Computed values

Mo5N3 (space group P63/mmc), (10-14) surface
functional: r2SCAN
surface energy σ: 2.8 J m-2

hexagonal KNbTe2 (space group P-6m2), (0001)-oriented surface
functional: r2SCAN+rVV10
remark: may be polar
surface energy σ: 0.9 J m-2